Q: What does GGA-PBE give for ordered Si0.5Sn0.5 (P2/c, no. 13)?
A: The ΔEf is 0.29 eV atom⁻¹.

Q: What does DFT-LDA give for AgNaCl2 (P3m1, no. 156)?
A: The ΔEf is -1.27 eV atom⁻¹.

Task: estimate the RPBE result for TiBi2ScO6 (R3, no. 146) (remark: doubtful: it includes the strain energy of another functional's geometry).
Answer: ΔEf -2.03 eV atom⁻¹

Task: estimate the GGA-PBEsol result for WO3 (tungsten trioxide) (Imma, no. 74).
Answer: ΔEf -2.19 eV atom⁻¹
Measurements on WO3 (monoclinic, P21/c) find a formation enthalpy of -842.7 kJ/mol (298 K).

Task: estimate the GGA-PBE result for CsZnBr3 (P63/mmc) (remark: doubtful: it includes the strain energy of another functional's geometry).
Answer: ΔEf -1.36 eV atom⁻¹

Q: What does MS2 give for Pt2Pd3Ge2V3 (P3m1, no. 156) (remark: doubtful: it includes the strain energy of another functional's geometry)?
A: The ΔEf is -0.05 eV atom⁻¹.

Q: What does PBE+D3(BJ) give for alpha-tin monoxide?
A: The ΔEf is -1.37 eV atom⁻¹.
Measurements on SnO (P4/nmm) find a formation enthalpy of -68.4 kcal/mol (single crystal, 298 K).

Q: What does MACE-MPA-0 (machine-learned potential) give for cubic BaSnO3 (Pm-3m) (started as R3m)?
A: The ΔEf is -2.33 eV atom⁻¹.

Task: estimate the MACE-MPA-0 (machine-learned potential) result for BaSrNb2O6 (P4/mmm).
Answer: ΔEf -2.91 eV atom⁻¹

Q: What does GGA-PBE give for Cu7InO4 (C2/m, no. 12) (remark: doubtful)?
A: The ΔEf is -0.39 eV atom⁻¹.

Task: estimate the revTPSS result for ordered PtGe0.25Si0.75 (Pm, no. 6) (remark: doubtful: it includes the strain energy of another functional's geometry).
Answer: ΔEf -0.65 eV atom⁻¹

Task: estimate the GGA-PBE result for NiRhRu2 (P3m1, no. 156).
Answer: ΔEf 0.04 eV atom⁻¹

Task: estimate the r²SCAN result for SnPd4N4 (P-43m, no. 215) (remark: doubtful: it includes the strain energy of another functional's geometry).
Answer: ΔEf 1.05 eV atom⁻¹

Q: What does GGA-PBEsol give for Rh2La3 (R-3, no. 148)?
A: The ΔEf is -0.60 eV atom⁻¹.

Task: estimate the PET-OMat-S (machine-learned potential) result for Ta3TiC4 (Pmmm, no. 47).
Answer: ΔEf -0.74 eV atom⁻¹

Task: estimate the WC result for Cd3SeTe2 (P63mc) (remark: doubtful: it includes the strain energy of another functional's geometry).
Answer: ΔEf -0.41 eV atom⁻¹

Task: estimate the rev-vdW-DF2 result for Sb2Ge2Se2S3 (P3m1).
Answer: ΔEf -0.31 eV atom⁻¹

Q: What does GGA-PBEsol give for SnSi3C2Ge2 (P3m1, no. 156)?
A: The ΔEf is 0.44 eV atom⁻¹.

Q: What does r2SCAN+rVV10 give for Al2B2N3P (P-6m2, no. 187)?
A: The ΔEf is 0.94 eV atom⁻¹.

Q: What does GGA-PBEsol give for cubic perovskite potassium germanium iodide?
A: The ΔEf is -0.92 eV atom⁻¹.

Task: estimate the GGA-PBEsol result for Bi3Sr5 (P63/mcm, no. 193).
Answer: ΔEf -0.92 eV atom⁻¹

Task: estimate the LAK result for Mo2HfSi6 (C222, no. 21) (remark: doubtful: it includes the strain energy of another functional's geometry).
Answer: ΔEf -0.31 eV atom⁻¹

Task: estimate the PET-MAD-S 1.6+D3(BJ) (machine-learned potential) result for Cs2Cd2Cl3Br3 (Pmm2).
Answer: ΔEf -1.75 eV atom⁻¹

Q: What does GGA-PBE give for AgO2 (Cmcm, no. 63) (remark: doubtful: it includes the strain energy of another functional's geometry)?
A: The ΔEf is 0.42 eV atom⁻¹.